First-principles data

With PET-OMAD-S (machine-learned potential), we obtain for PSc₂Se (P4/mmm, #123) an incompressibility of 88 GPa.
Calculations on the silver bismuth selenide Ag₃BiSe₄ (I4̄2m, #121) with DFT (PBEsol) yield an incompressibility of 55 GPa.
With PET-OMAD-S (machine-learned potential), we obtain for AsBr₂Cd₃Cl (Pm, #6) an incompressibility of 15 GPa.
With DFT (PBEsol), we obtain for the magnesium cadmium selenide MgCd₂Se₃ (P3̄m1, #164) an incompressibility of 69 GPa.
With DFT (PBEsol), we obtain for Hg₂Se₂SnTe (Imm2, #44) an incompressibility of 24 GPa.
Calculations on Mg2B (P-3m1) with DFT (PBEsol) yield an incompressibility of 66 GPa.
With DFT (PBEsol), we obtain for the silver copper nickel oxide AgCuNi₂O₄ (P6̄m2, #187) an incompressibility of 173 GPa.
With hybrid DFT (HSE06), we obtain for the barium manganese gallium germanide BaMnGa₂Ge (P4/mmm, #123) an incompressibility of 84 GPa.
With PET-OMat-S (machine-learned potential), we obtain for the hafnium zirconium vanadium germanide Hf₃ZrV₄Ge₄ (I4mm, #107) an incompressibility of 152 GPa.
With PET-MAD-S 1.6 (machine-learned potential), we obtain for the barium magnesium selenide BaMgSe₂ (Pmmn, #59) an incompressibility of 43 GPa.
Calculations on the sodium strontium lithium chloride NaSr₂LiCl₆ (R3, #146) with DFT (PBEsol) yield an incompressibility of 21 GPa.
With SevenNet-l3i5 (machine-learned potential), we obtain for intermetallic Hf₃RhCu₂ (P4/mmm, #123) an incompressibility of 152 GPa.
Calculations on intermetallic Ti₂NbAu (Fm3̄m, #225) with hybrid DFT (HSE06) yield an incompressibility of 162 GPa.
With MACE-MPA-0 (machine-learned potential), we obtain for Cd₃Ga₃SSb₃Se₂ (Cm, #8) an incompressibility of 45 GPa.
Calculations on LiBSiS4 (I-4) with SevenNet-l3i5 (machine-learned potential) yield an incompressibility of 43 GPa.
Calculations on intermetallic SrAg₂Al₃ (P6/mmm, #191) with hybrid DFT (HSE06) yield an incompressibility of 70 GPa.